Computed values

DFT (r2SCAN) run on Mg4Cu2Zn (R-3m), (0001) surface, 7.0 Å film finished: mean NN distance = 2.694 angstrom, height difference between the highest and lowest nuclei in the film = 5.494 angstrom, shortest interatomic distance = 2.653 angstrom
DFT-PBEsol run on Cr2YbSi2(100) (I4/mmm), 5.6 Å thick (remark: doubtful) finished: mean NN distance = 2.476 angstrom, height difference between the highest and lowest nuclei in the film = 3.910 angstrom, shortest interatomic distance = 2.288 angstrom